First-principles data

SiO₂(101) surface (α-cristobalite) bearing 4.9 OH/nm² as single silanols, reaction O-H* + Mn(iPr-amd)2 → O-Mn(iPr-amd)* + HiPr-amd (first ligand exchange; iPr-amd = N,N'-diisopropylacetamidinato), 1.63 nm² cell
functional: r2SCAN+rVV10
remark: a second program differs on some of this step's energies
formed Mn-O bond length in the final state (FS): 1.91 angstrom